Computed values

tetragonal Pt3 Rh5 in I4/mmm; DFT (PBEsol); crystal density: 16.25 g/cm^3; avg. NN distance r_NN: 2.708 Å; unit-cell parameter a: 5.418 Å; c: 7.658 Å; mean separation ⟨d⟩ between rhodium and its 12 closest neighbors: 2.709 Å; mean separation ⟨d⟩ between platinum and its 12 closest neighbors: 2.709 Å
LaO in Fm-3m, (110) surface, 10.8 Å film; DFT (PBEsol); surface energy per unit area: 1.46 J m⁻²